[EAM (force field)] L12 PtNi3: modulus of rigidity (Hill average) = 70.13 GPa, Hill-averaged Young's modulus = 189.4 GPa, second-order elastic constant C11 = 263.0 GPa, second-order elastic constant C12 = 185.1 GPa, second-order elastic constant C44 = 103.9 GPa, Poisson's ratio νH in the Hill approximation = 0.350
[revPBE] α-NaAlO2 (R-3m), [1-100] axis strained uniaxially by +1%: average electron effective mass = 0.39 mₑ
[MS2] tetragonal NaLaTi2O6 (I-42m), (001)-plane biaxial strain: -1.2%: volume per atom = 11.3 Å³ per atom
[GGA-PBE] hexagonal SmMnCo3B (P6/mmm): a-axis lattice constant = 5.107 Å, lattice constant c = 6.816 Å
[GGA-PBE] hexagonal Ta2NbP3 (P-6): density of states within about 0.2 eV of the Fermi energy = 0.402 states/eV per atom
[GGA-PBE] cubic Mo4Co3Ni5Sn4 (P-43m): density of states within about 0.4 eV of the Fermi energy = 1.270 states/eV per atom
[r2SCAN+rVV10] tetragonal CuHgI4 (P-4m2): density of states within about 0.2 eV of the Fermi energy = 0.709 states/eV per atom
[r²SCAN] cubic Cs2RbFeF6 (Fm-3m): calculated k-mesh bandgap (can be wider than the actual bandgap, values under 0.1 eV given as 0) = 2.81 eV
[GGA-PBE] monoclinic W2TiRuO8 (Pm): density of states within about 0.4 eV of the Fermi energy = 0.417 states/eV per atom
[LAK] monoclinic CoPd3GeSi3 (Pm): volume per atom = 14.8 Å³ per atom
[PET-OMat-S (machine-learned potential)] In2Ga3As5 (R3m), +2% biaxial strain in the (0001) plane, other dimensions held: strain energy = 7.948 meV/atom, mean in-plane stress σ∥ (positive = tensile) = 2.344 GPa
[PET-MAD-S 1.6+D3(BJ) (machine-learned potential)] rhombohedral MoS2, (0001)-plane biaxial strain: -3%: strain energy = 29.71 meV/atom, mean in-plane stress σ∥ (positive = tensile) = -8.734 GPa